Simulation summary

α-cristobalite SiO<sub>2</sub>(101) with a single-silanol density of 4.9 nm⁻², band of the symmetric C-H stretch of CH3 bonded to C (3 modes per cell) at the reacting site after the step O-H* + Hf(NEtMe)4 → O-Hf(NEtMe)3* + HNEtMe, 1.6 nm² cell / r2SCAN+rVV10 (remark: such values missed their lab check in r2SCAN+rVV10; the product may have lower forms) / harmonic wavenumber (intensity-weighted mean): 3012 cm-1 / anharmonic wavenumber (Morse estimate): 2882 cm-1 / harmonic wavenumber with D in place of H: 2164 cm-1